formula	symmetry	method	result
La2NiO5	C2/c	DFT (r2SCAN)	theoretical density 6.41 g/cc; E_hull (compound itself excluded from the hull) 188 meV per atom; cohesive energy (E_coh) 5.88 eV/atom
SrZrSi	P4/nmm	DFT (r2SCAN)	theoretical density 4.25 g/cc; E_hull (compound itself excluded from the hull) 206 meV per atom; cohesive energy (E_coh) 4.52 eV/atom; DOS(EF) 0.78 per eV per atom
Nb₅Ru₄B	Pm	DFT (r2SCAN)	theoretical density 9.80 g/cc; E_hull (compound itself excluded from the hull) 35 meV per atom; cohesive energy (E_coh) 6.74 eV/atom; DOS(EF) 0.65 per eV per atom
NbV₅In₂	P-4m2	DFT (r2SCAN)	theoretical density 7.24 g/cc; E_hull (compound itself excluded from the hull) 119 meV per atom; cohesive energy (E_coh) 4.30 eV/atom; DOS(EF) 0.83 per eV per atom
CuCoIn₂Se₅	P1	r2SCAN+rVV10	theoretical density 5.95 g/cc; E_hull (compound itself excluded from the hull) 54 meV per atom; cohesive energy (E_coh) 3.58 eV/atom; DOS(EF) 0.22 per eV per atom
GeSi₂N₄	P6₃/m	DFT (r2SCAN)	theoretical density 3.99 g/cc; E_hull (compound itself excluded from the hull) 2 meV per atom; cohesive energy (E_coh) 5.53 eV/atom
MgMo2Se7	P21	r2SCAN+rVV10	theoretical density 5.67 g/cc; E_hull (compound itself excluded from the hull) 48 meV per atom; cohesive energy (E_coh) 3.98 eV/atom
SrZr₂NbN₅	Pnma	DFT (r2SCAN)	theoretical density 6.06 g/cc; E_hull (compound itself excluded from the hull) -5 meV per atom; cohesive energy (E_coh) 6.37 eV/atom